First-principles data

compound, symmetry, method, result
monoclinic CeV₃O₉, P2₁/m, r2SCAN, formation energy per atom -2.8 eV per atom
triclinic Hg₄SiO₄, P-1, r²SCAN+rVV10, mass density 9.62 g/cm^3; decomposition energy ΔEd (compound minus competing phases) 20 meV/atom; cohesive energy (E_coh) 3.36 eV per atom